| Crystal | Space group | Case | Theory | Remark | Result |
|---|---|---|---|---|---|
| O₂ adsorbate on Ru(0001) predosed with 1.3 cod per square nanometre | - | 1.59 nm² cell, cod: 1,5-cyclooctadiene | rev-vdW-DF2 | this method missed its lab check on clean surfaces; an adsorbed state may be short-lived; it may split as it lands | ΔE_ads (negative for stable adsorption) -2.22 eV |
| cubic Mo₃Si (trimolybdenum silicide) | Pm3̄n | Hf diffusion by exchange with a vacancy, on Mo's site, paired with a vacancy of Mo, rich limits set by the pure elements or spontaneous vacancies, ignoring other compounds | PBEsol on r2SCAN geometries | the same calculation in r2SCAN missed its lab check; diffusion in real samples may be far faster | Q with thermal equilibrium vacancies (Mo-rich limit) 5.40 eV; Q with thermal equilibrium vacancies (Si-rich limit) 4.91 eV |
| zinc-blende InP | F-43m | O on P's site next to Si on In's site, charge +2, Cs symmetry | RPBE at r2SCAN's lattice | the defect has a further local mode, which wasn't calculated | Si–O bond length at the defect (64-site supercell, single k-point) 1.645 angstrom |
| bare hexagonal La2O3(0001) | - | etch step Cl2(g) → Cl (on 1 La) + Cl (on 2 La and 1 O) (Cl2 breaking its Cl-Cl bond), 1.20 nm² cell | r2SCAN+rVV10 | - | calculated electronic gap of the starting thin slab model, counting surface states 4.46 eV |